Q: What does HSE06 give for O_i near the a-ZrO2/a-Al2O3 interface (in a-Al2O3 0.2 Å from interface 2, nearest neighbours 1 Al + 1 O + 2 Zr when q = 0, 1 Al + 2 Zr when q = -2) (remark: one site in one model; a metastable level; not converged with the cell's size; this method missed its lab check)?
A: The -1/-2 trap level above the valence band edge of amorphous ZrO2 is 1.76 eV, the trap depth below the conduction band of amorphous ZrO2, -1/-2 transition is 3.30 eV, the -1/-2 trap level above the valence band edge of amorphous Al2O3 is 1.37 eV and the trap depth below the conduction band of amorphous Al2O3, -1/-2 transition is 4.07 eV.

Task: estimate the RPBE result for Ru diffusion along the coincidence interface of Rh(111) with Si-terminated 3C-SiC(111) (commensurate 4:3 interface supercell, rotated 30°, SiC strained 0.7%/0.7%) (remark: the same calculation in r2SCAN missed its lab check; an idealized interface; not relaxed in its magnetic state).
Answer: minimum activation energy over directions, referenced to bulk diffusion -0.51 eV and minimum Q_gb plus segregation energy, relative to lattice diffusion -0.51 eV

Task: estimate the rev-vdW-DF2 with spin-orbit coupling result for 6-layer WSe2 stacked as AbA BcB CaC AbA CaC BcB (anion sites upper case, cation sites lower case) (sites labeled bottom to top, uppercase for anions and lowercase for cations) (remark: not checked against measurements).
Answer: difference in mean electrostatic potential at the atomic sites (layer 2 minus layer 1, counted from the bottom) -42.5 mV, difference in mean electrostatic potential at the atomic sites (layer 3 minus layer 2, counted from the bottom) -53.1 mV, difference in mean electrostatic potential at the atomic sites (layer 4 minus layer 3, counted from the bottom) -50.8 mV, difference in mean electrostatic potential at the atomic sites (layer 5 minus layer 4, counted from the bottom) 50.9 mV and difference in mean electrostatic potential at the atomic sites (layer 6 minus layer 5, counted from the bottom) 42.6 mV

Task: estimate the LDA result for the polar Pca2₁ phase of ZrO2 with 6.25 cat.% Sr and 6.25 cat.% W (mechanically free, single Zr28Sr2W2O64 SQS, monodomain, long axis as 1, polarization as 3, sign of P taken from the fluorite reference) (remark: not checked against measurements).
Answer: stiffness tensor element c11 357 GPa, stiffness tensor element c22 367 GPa, stiffness tensor element c33 344 GPa, stiffness tensor element c23 130 GPa, stiffness tensor element c13 121 GPa and stiffness tensor element c12 150 GPa

Q: What does r2SCAN on r2SCAN+rVV10 geometries give for an N atom (bonded to 2 C and Sn, and to Zr of the surface; one of 2 alike) of intact adsorbed Sn(NMe2)4 on hydroxylated monoclinic ZrO2(-111), with 4.5 bridging OH per nm² (coverage 0.75 per nm²) (remark: a bond of the surface opens)?
A: The Bader charge on N in the ground state is -1.24 e, the final-state Bader charge of N, including the core-hole charge is -1.18 e, the adsorbate Bader electron gain in the core-hole state (overstates charge transfer) is 0.19 and the initial-state ΔBE(N 1s) range across like atoms (max − min) is 0.19 eV.

Q: What does ωB97X-D3(BJ) give for the gas-phase abstraction Rh(EtCp)(cod) + CH3 → Rh(cyclo[C(CHCH3)CHCHCHCH])(cod) + CH4 (cod: 1,5-cyclooctadiene)?
A: The doublet TS entropy relative to isolated reactants (T = 298 K, p = 1 bar) is -141.5 J/(mol K) and the ΔE_ZPE (doublet TS minus separated reactants) is -3.1 kJ/mol.

Task: estimate the ωB97M-V//ωB97X-D3(BJ) result for the gas-phase dissociative ionization e⁻ + TiCl2(NMe2)2 → TiCl2(NMe2) + NMe2⁺ (rearranged) + 2 e⁻ (remark: not checked against measurements).
Answer: thermochemical reaction threshold ΔE(0 K) 8.73 eV

Q: What does PBEsol on HSE06 geometries give for Ca replacing Ga adjacent to Ge replacing Ga in beta-gallium oxide (charge +1, spin 1/2, on the Ga site with 4 O at a mean 1.84 Å and the Ga site with 6 O at a mean 2.00 Å, about C1 symmetry, nucleus: O with 3 Ga at 1.84 to 1.96 Å, 2.81 Å from the atom with the most spin)?
A: The ¹⁷O Fermi contact term is -10.1 MHz, the anisotropic part b of the ¹⁷O hyperfine interaction (A∥ = a_iso + 2b) is -16.4 MHz, the oxygen-17 quadrupole coupling constant (QCC) is 3.34 MHz and the ∫(ρ↑ − ρ↓) dV over the atom's Voronoi cell is 0.104 electrons.